First-principles data

amorphous In-Zn oxide (In:Zn = 1:2), Zn atom (bonded to 4 O; 1.84 Å from the defect) at an O vacancy (charge +2; the missing O was bonded to 1 In and 3 Zn; nearest metals Zn at 1.8 Å, In at 2.5 Å, Zn at 2.5 Å, Zn at 2.6 Å and In at 3.3 Å)
functional: r2SCAN
remark: such values missed their lab check; a learned potential made the glass; includes a lasting rearrangement of the glass
quadrupole coupling C_Q of ⁶⁷Zn: 22.6 MHz
field-gradient asymmetry η: 0.78